Simulation summary

With DFT-HSE06, we obtain for MgGa$_2$SnN$_4$ in Pmm2, orthorhombic (under uniaxial strain of -2.4% in the [010] direction) a computed electronic band gap of 1.76 eV.
Calculations on Mg$_2$HgCdSe$_4$ in P3m1, trigonal with DFT-HSE06 yield a computed electronic band gap of 1.50 eV.
With SevenNet-l3i5 (machine-learned potential), we obtain for MnFeCo$_2$Ni$_6$ in P2$_1$/m, monoclinic a formation enthalpy of -0.04 eV per atom.
With vdW-DF3-opt2, we obtain for RuP in Pnma, orthorhombic (at p = 4 GPa) a DOS near E$_F$ (about ±0.2 eV) of 0.545 states/eV per atom.